Computed values

Within DFT-PBEsol, W substituting for Al at the Σ3 (111)[1-10] symmetric tilt grain boundary in CsCl-type NiAl (1.76 solute atoms per nm²) (remark: not checked against measurements) is found to have a segregation energy from the same sort of site in bulk NiAl (negative if bound) (most stable site) of -0.67 eV.